crystal; space group; system; method; result
Mg1 Rh2; Fd-3m; -; DFT-PBEsol; electronic DOS in a window of about ±0.4 eV centered on the Fermi energy 1.047 states/eV per atom
(100) Ga1 Rh3 surface; Pmmn; film thickness 8.7 Å; SOGGA; WF 4.9 eV
Cd4 La1 Sr3; P4/mmm; -; vdW-DF-cx; electronic DOS in a window of about ±0.4 eV centered on the Fermi energy 0.787 states/eV per atom
CaTi2In3Ga; Fmm2; -; PET-OMat-S (machine-learned potential); bulk modulus B 65 GPa